DFT results

Task: estimate the r2SCAN result for trigonal lithium silver hafnium chloride LiAgHfCl6 [#163].
Answer: average Bader volume of Li 3.6 Å3, average Bader volume of Ag 19.9 Å3, average Bader volume of Hf 11.5 Å3 and average Bader volume of Cl 29.4 Å3

Q: What does r2SCAN give for orthorhombic scandium cobalt antimonide Sc6Co2Sb [#71]?
A: The calculated SOC-corrected band gap is 0.00 eV.

Q: What does r2SCAN shifted to the HSE06 gap give for sanbornite (BaSi2O5)?
A: The static refractive index n(0) is 1.60, the optical permittivity ε_opt is 2.54, the refractive index at 589 nm is 1.61, the static electronic birefringence is 0.020, the Δn(589 nm) is 0.021 and the Abbe number is 67.
Experimentally, it has a refractive index of 1.617 (sanbornite (β, orthorhombic), at 589 nm, single value for biaxial crystal).

Task: estimate the r2SCAN result for hexagonal HfZrPd4In2 intermetallic [#187].
Answer: Hf 5d contribution to N(E_F) in states per eV per Hf atom 0.92, Zr 4d contribution to N(E_F) in states per eV per Zr atom 1.11, Pd 4d contribution to N(E_F) in states per eV per Pd atom 0.18, In 5s contribution to N(E_F) in states per eV per In atom 0.027 and In 5p contribution to N(E_F) in states per eV per In atom 0.63

Q: What does r2SCAN give for tetragonal lanthanum iridium gallium phosphide LaIr2GaP [#129]?
A: The imaginary part of the dielectric constant due to interband transitions at 0.5 eV is 55, the imaginary part of the dielectric constant due to interband transitions at 0.75 eV is 41, the imaginary part of the dielectric constant due to interband transitions at 1 eV is 26, the imaginary part of the dielectric constant due to interband transitions at 1.25 eV is 14, the imaginary part of the dielectric constant due to interband transitions at 1.5 eV is 12 and the imaginary part of the dielectric constant due to interband transitions at 2 eV is 16.

Q: What does r2SCAN give for orthorhombic lithium aluminum selenide LiAlSe2 [#33]?
A: The average Bader volume of Li is 3.9 Å3, the average Bader volume of Al is 6.2 Å3 and the average Bader volume of Se is 41.5 Å3.

Task: estimate the r2SCAN result for MgZr2Pd2 [P4/mbm].
Answer: plasma energy ħω_p 3.22 eV, root-mean-square Fermi velocity 3.62 ×10⁵ m/s, ρλ 18.6 ×10⁻¹⁶ Ω m², lowest plasma frequency ω_p 2.78 eV, plasma frequency along the direction where it is highest 3.97 eV and ρλ along the most favorable axis 13.5 ×10⁻¹⁶ Ω m²

Task: estimate the r2SCAN result for antiferroelectric Pb2MgWO6.
Answer: stiffness coefficient c11 171 GPa, stiffness coefficient c12 84.0 GPa, stiffness coefficient c13 30.9 GPa, stiffness coefficient c22 202 GPa, stiffness coefficient c23 73.9 GPa and stiffness coefficient c33 161 GPa